With PBE+D3(BJ), we obtain for the neutral Sb_As defect in monoclinic Ga3As2Sb in No. 8 (30-site supercell, all Δμ = 0 relative to the elemental phases) (remark: doubtful: it includes the strain energy of another functional's geometry) an E_f of 0.4 eV. Calculations on the neutral V_Al defect in gamma′-Cu3Al (supercell of 32 atoms, under aluminum-rich conditions) with SevenNet-0 (machine-learned potential) yield an E_f of 1.9 eV. Calculations on the neutral Al_In defect in tetragonal CdAlInTe4 in No. 82 (35-site supercell, all Δμ = 0 relative to the elemental phases) with rSCAN (remark: doubtful: it includes the strain energy of another functional's geometry) yield an E_f of -0.2 eV. With PBE+D3, we obtain for the neutral As_Al defect (next to 3 As and 1 Sb) in rhombohedral Al2AsSb in No. 160 (28-site supercell, all Δμ = 0 relative to the elemental phases) (remark: doubtful: it includes the strain energy of another functional's geometry) an E_f of 1.6 eV.